First-principles data

[La(H3SiO4)2(H2O)6]+ (solvent: water), square antiprismatic, singlet, ligand bound by 2 O, protonated at O ×6; ligand, in any protonation state: silicate / ωB97M-V/SMD//B3LYP-D4 with no outer waters / La partial atomic charge (IAO): 1.67 e / average H3SiO4 ligand charge (IAO): -0.68 e / average IAO charge per water ligand: 0.11 e / intrinsic atomic orbital (IAO) charge of the most positive hydrogen: 0.425 e